{"compound": "inverse Heusler Fe2CoSi", "space_group": "F-43m", "method": "DFT-r2SCAN", "incompressibility [GPa]": 216}
{"compound": "ThNi₂Al₃", "space_group": "P6/mmm", "method": "DFT-r2SCAN", "E_form [eV per atom]": -0.7}
{"compound": "CaSc₂O₄", "space_group": "Pnma", "system": "element: O", "method": "GIPAW in r²SCAN-L, on the structure from r²SCAN", "mean oxygen-17 NMR chemical shift [ppm]": 381, "max. shielding tensor span Ω(¹⁷O) [ppm]": 245}
{"compound": "La₃Pd₄Ge₄", "space_group": "Immm", "system": "(105)-oriented surface", "method": "DFT-r2SCAN", "E_surf [J/m2]": 1.1}
{"compound": "hexagonal GaTe", "space_group": "P63/mmc", "system": "(0001) surface", "method": "HSE06, as a correction to r²SCAN+rVV10", "ionisation potential at the HSE06 level [eV]": 4.59, "HSE06 electron affinity [eV]": 4.02, "experiment": "GaTe (C2/m): ionisation energy = 4.95 eV"}
{"compound": "InGaS₃", "space_group": "Cmc2₁", "system": "(010)-oriented surface", "method": "the study of adsorption in HSE06+D4 (starting from r²SCAN+rVV10's structures)", "CO adsorption energy (HSE06+D4) [eV]": -0.13}
{"compound": "Ag2ZnSnTeS3", "space_group": "Cm", "method": "derived from HSE06, and from the study of doping limits (r²SCAN+rVV10, against HSE06's band edges)", "separation of the n-type and p-type Fermi-level pinning energies [eV]": 0.85}
{"compound": "ordered PbZr₀.₄Ti₀.₆O₃", "space_group": "Amm2", "method": "DFT-HSE06", "net magnetic moment μ [Bohr magnetons per atom]": 0.0}